r2SCAN+rVV10 gives BiIn2AlS6 (space group C2/c, monoclinic) a mean Bader basin volume (Bi) of 23.2 Å³, a mean Bader basin volume (In) of 17.5 Å³, a mean Bader basin volume (Al) of 5.7 Å³ and a mean Bader basin volume (S) of 30.9 Å³.

r2SCAN gives MoMn2B4 (space group Immm, orthorhombic) a quadrupole coupling size (Mn) of 13.9 MHz and a highest NQR line (Mn) of 4.14 MHz.

r2SCAN gives Y4RuSb (space group C2/c, monoclinic) a calculated band gap of 0.00 eV.

r2SCAN gives PdAu6In2 (space group C2/m, monoclinic) an electrons per atom (filled shells, Pd 4d) of 9.4, a band centre from the Fermi level (filled shells, Pd 4d) of -2.84 eV, an electrons per atom (filled shells, Au 5d) of 9.7, a band centre from the Fermi level (filled shells, Au 5d) of -4.64 eV, an electrons per atom (filled shells, In 5s) of 1.3 and a band centre from the Fermi level (filled shells, In 5s) of -6.25 eV.

r2SCAN+rVV10 predicts that C4H10BaN8O6 (space group P-1, triclinic) has a shear modulus of 9.8 GPa, a Young's modulus of 26.1 GPa, a Poisson ratio of 0.33, a density of 2.36 g/cm³, a hydrostatic bulk modulus of 21.1 GPa and a universal anisotropy index of 7.0.

HSE06 predicts that Bi2MnTeO8 (space group Cmmm, orthorhombic) has a calculated band gap of 0.00 eV.

r2SCAN predicts that MnP-type RhGe has a mean interband ε2 from 800 to 2500 nm of 11.

r2SCAN predicts that Hf4CoGa (space group I422, tetragonal) has a calculated band gap with spin-orbit coupling of 0.00 eV.